Simulation summary

PBEsol on HSE06 geometries run on zincite (ZnO), complex of copper replacing zinc and silicon replacing zinc, charge +2, spin 1/2, about C1 symmetry, nucleus: Zn with 4 O at 1.96 to 2.00 Å, 3.18 Å from the atom with the most spin finished: eQV_zz/h (⁶⁷Zn) = 6.15 MHz, net spin within the atom's Voronoi cell = 0.013 electrons
DD-PBE0 on HSE06 geometries run on 3C-SiC [F4̄3m, #216], zinc replacing silicon, 3C polytype, charge +1, spin 3/2, about Td symmetry, nucleus: Zn with 4 C at 2.07 Å, part of the defect, 2.07 Å from the atom with the most spin finished: eQV_zz/h (⁶⁷Zn) = 0.00 MHz, net spin within the atom's Voronoi cell = 0.226 electrons
r2SCAN on HSE06 geometries run on bixbyite In2O3 [Ia-3], Mg on In's site next to Zn on In's site, charge -1, spin 1/2, on the In site with 6 O at a mean 2.18 Å and the In site with 6 O at a mean 2.19 Å, about C1 symmetry, nucleus: Zn with 5 O at 2.01 to 2.24 Å, part of the defect, 2.67 Å from the atom with the most spin (remark: this charge is never the stable one) finished: eQV_zz/h (⁶⁷Zn) = 17.3 MHz, net spin within the atom's Voronoi cell = 0.007 electrons
r2SCAN on HSE06 geometries run on β-Ga₂O₃ [C2/m, #12], complex of aluminum replacing gallium and zinc replacing gallium, charge +1, spin 1, on the Ga site with 4 O at a mean 1.84 Å and the Ga site with 6 O at a mean 2.00 Å, about C1 symmetry, nucleus: Zn with 4 O at 1.85 to 2.02 Å, part of the defect, 2.02 Å from the atom with the most spin finished: eQV_zz/h (⁶⁷Zn) = -27.5 MHz, net spin within the atom's Voronoi cell = 0.018 electrons
HSE06 run on InGaZnO₄ [P2/m, #10], manganese replacing gallium, Ga and Zn ordered in rows, charge -1, spin 5/2, about Cs symmetry, nucleus: Zn with 4 O at 1.93 to 2.01 Å, 3.33 Å from the atom with the most spin, mean of 2 alike (remark: the sign means little, as η is near 1) finished: eQV_zz/h (⁶⁷Zn) = -8.96 MHz, asymmetry parameter of the electric-field-gradient (EFG) tensor = 0.93
r2SCAN on HSE06 geometries run on cubic Y2O3 [Ia-3], Zn on Y's site, charge -2, spin 1/2, on the Y site with 6 O at a mean 2.28 Å, about C1 symmetry, nucleus: Zn with 3 O at 2.00 to 2.07 Å, part of the defect and with the most spin (remark: this charge is never the stable one) finished: eQV_zz/h (⁶⁷Zn) = 27.0 MHz, net spin within the atom's Voronoi cell = 0.338 electrons
PBEsol on HSE06 geometries run on diamond cubic Si [Fd-3m], Zn on Si's site next to interstitial Cr, charge -1, spin 5/2, about C3v symmetry, nucleus: Zn with 4 Si at 2.28 to 2.45 Å and 1 Cr at 2.48 Å, part of the defect, 2.48 Å from the atom with the most spin finished: eQV_zz/h (⁶⁷Zn) = -29.7 MHz, net spin within the atom's Voronoi cell = 0.057 electrons
HSE06 run on corundum (Al₂O₃), complex of carbon replacing aluminum and zinc replacing aluminum, charge +2, spin 1, about C1 symmetry, nucleus: Zn with 5 O at 1.92 to 2.12 Å, part of the defect, 1.96 Å from the atom with the most spin (remark: the sign means little, as η is near 1) finished: eQV_zz/h (⁶⁷Zn) = -16.9 MHz, asymmetry parameter of the electric-field-gradient (EFG) tensor = 0.90
r2SCAN on HSE06 geometries run on diamond-cubic Ge, zinc interstitial, at the measured lattice, charge +1, spin 1/2, about Td symmetry, nucleus: Zn with 10 Ge at 2.56 to 2.88 Å, part of the defect and with the most spin (remark: probably depends on the cell's size) finished: eQV_zz/h (⁶⁷Zn) = 0.00 MHz, net spin within the atom's Voronoi cell = 0.231 electrons
HSE06 run on wurtzite AlN [P63mc], Zn on Al's site next to a vacancy of N, charge +1, spin 1/2, about Cs symmetry, nucleus: Zn with 3 N at 1.95 to 1.97 Å, part of the defect, 3.38 Å from the atom with the most spin finished: eQV_zz/h (⁶⁷Zn) = 60.6 MHz, asymmetry parameter of the electric-field-gradient (EFG) tensor = 0.07, net spin within the atom's Voronoi cell = 0.125 electrons, s-projected spin magnetization within the atom's PAW sphere = 0.001 electrons, site-projected net spin of p character (PAW sphere) = 0.021 electrons, atomic d spin population ρ_d (PAW sphere) = 0.008 electrons